Q: What does r2SCAN give for TiMn [Pm-3m]?
A: The real part ε<sub>1</sub> of the complex permittivity for 633 nm light is 4.3 and the optical dielectric constant (imaginary part, 633 nm) is 14.